Simulation summary

Calculations on an O vacancy near the SiO2/Si0.75Ge0.25(001) interface, with Si0.75Ge0.25 strained to Si (5.7 Å into the amorphous SiO2 from interface 1, total charge 0, reaction: Si-Si + HCl → Si-Cl + H-Si) with r2SCAN meta-GGA (remark: one path at one site in one model; an end point may not be fully relaxed; may include a change elsewhere in the stack; the reactants have a lower arrangement; not checked against measurements) yield an energy of the initial state relative to the neutral site alone and HCl in the gas of 0.05 eV.